DFT results

| compound | symmetry | case | method | remark | result |
|---|---|---|---|---|---|
| Ga6P5Sb | Cm | neutral P vacancy (site 1 of 3), 36-atom cell, from the pure elements | r2SCAN+SOC | doubtful: it includes the strain energy of another functional's geometry | defect formation energy 3.04 eV |
| Sc3InS | No. 221 | - | HSE | - | density of states within about 0.4 eV of the Fermi energy 0.492 states/eV per atom |
| Mo4Al3 | I4/mmm | neutral Mo vacancy (next to 5 Al and 9 Mo), 35-atom cell | GGA-PBEsol | - | density of states within about 0.4 eV of the Fermi energy 0.506 states/eV per atom |
| BaSrMn2O5 | P4/mmm | Ti substituting for Mn, 1 in 8 | GGA-PBEsol | not the ground state | energy of substitution -4.11 eV |
| Ta4Cr2C3 | P3m1 | neutral Cr interstitial, 36-atom cell | r²SCAN | doubtful: the result may have an error that comes from the set-up or the analysis | maximum host-atom displacement Δr_max 1.872 angstrom |
| Rb2MgCdF6 (110) surface | No. 225 | t_film = 9.0 Å | BLYP+D3(BJ) | - | electron affinity χ 3.74 eV |
| SrLaCoH6 | No. 216 | - | HSE | - | magnetization M 0.22 μB/atom |
| K2RuBr6 (110) surface | No. 12 | t_film = 11.7 Å | BLYP | - | E_vac − E_F 5.38 eV |